First-principles data

HSE06 gives N on C's site next to Si on C's site in 4H-SiC [P63mc] a total magnetization for charge state q = +1 of 0 Bohr magnetons and a total magnetization for charge state q = -1 of 0 Bohr magnetons.

HSE06 predicts that F on O's site next to Nb on Hf's site in monoclinic HfO2 [P21/c] (remark: some electrons of F_O–Nb_Hf(-3) may be the host's own) has a total magnetization for charge state q = -3 of 1 Bohr magnetons.

HSE06 gives an Y–Mg defect pair (Y_Hf–Mg_Hf) in monoclinic ordered Hf0.5Zr0.5O2 [Pc, #7] (long-range-ordered alloy) (remark: Mg_Hf–Y_Hf(-3) can rearrange into a lower defect; Mg_Hf–Y_Hf can rearrange into a lower defect) a total magnetization for charge state q = -3 of 0 Bohr magnetons.

HSE06 predicts that a Cu–N defect pair (Cu_i–N_O) in alpha-Al2O3 has a total magnetization for charge state q = +2 of 2 Bohr magnetons, a total magnetization for charge state q = +1 of 1 Bohr magnetons and a total magnetization for charge state q = 0 of 0 Bohr magnetons.

HSE06 gives a Ca–Ca defect pair (Ca_Zr–Ca_Zr) in monoclinic ZrO2 (remark: the host may rearrange around Ca_Zr–Ca_Zr(-2)) a total magnetization for charge state q = -2 of 0 Bohr magnetons.

HSE06 predicts that an In dopant on a Ga site (In_Ga) in monoclinic Ga2O3 has a total magnetization for charge state q = 0 of 0 Bohr magnetons.

HSE06 gives a H–Ga defect pair (H_i–Ga_Si) in alpha-quartz SiO2 [P3221, #154] a total magnetization for charge state q = +1 of 1 Bohr magnetons, a total magnetization for charge state q = 0 of 0 Bohr magnetons and a total magnetization for charge state q = -2 of 0 Bohr magnetons.

HSE06 gives an O–O defect pair (O_i–O_i) in β-Si3N4 (remark: O_i–O_i(-4) may not be converged; O_i–O_i can rearrange into a lower defect) a total magnetization for charge state q = -4 of 0 Bohr magnetons.

HSE06 predicts that a Cr–Ga defect pair (Cr_i–Ga_Si) in Si has a total magnetization for charge state q = +1 of 4 Bohr magnetons and a total magnetization for charge state q = 0 of 5 Bohr magnetons.

HSE06 gives an As dopant on a N site (As_N) in GaN a total magnetization for charge state q = +1 of 1 Bohr magnetons and a total magnetization for charge state q = 0 of 0 Bohr magnetons.

HSE06 predicts that a vacancy–Mg defect pair (V_Zn–Mg_Zn) in monoclinic InGaZnO4 [P2/m, #10] (long-range-ordered alloy) has a total magnetization for charge state q = -2 of 0 Bohr magnetons.